Computed values

Q: What does r²SCAN+rVV10 give for the etch step (*Si)2SiF2 + HF(g) + H2O(g) → (*Si)SiF3 + *SiH + H2O(g) (HF breaking the Si-Si back bond, with H2O as the proton's relay; once the site has reacted with 1 HF) on Si(111), with one H on each top Si atom (1.15 nm² cell)?
A: The zero-point correction to the activation barrier from the adsorbed state is -0.09 eV, the ΔZPE‡ (separated reactants → TS) is 0.08 eV, the zero-point contribution to E_coads of both molecules before reaction is 0.16 eV and the zero-point vibrational energy correction to the overall reaction energy, separated reactants to separated products is 0.04 eV.

Task: estimate the r²SCAN+rVV10 result for the reaction Cl* + H* → HCl(g) (recombinative desorption) at the two atoms of one dimer (Ge-Cl and Si-H) on otherwise hydrogen-terminated Ge(001) 2x1 surface (2.56 nm² surface cell) (remark: the saddle may be that of another motion).
Answer: ΔE_ZPE of activation -0.04 eV

Task: estimate the r²SCAN+rVV10 result for the reaction O-HfCl3* + H2O → O-HfCl2(OH)* + HCl (co-reactant's ligand exchange; following O-H* + HfCl4 → O-HfCl3* + HCl; the grafted Hf is bonded to one O and one OH of the surface) on alpha-cristobalite SiO2 (101) surface, single silanol coverage 4.9 /nm² (1.63 nm² surface cell).
Answer: zero-point energy correction to the activation energy from the adsorbed state -0.14 eV, difference in zero-point energy between the transition state and the separated reactants -0.03 eV, zero-point energy correction to the adsorption energy before reaction 0.11 eV and zero-point vibrational energy (ZPVE) correction to the reaction energy between separated reactants and separated products -0.08 eV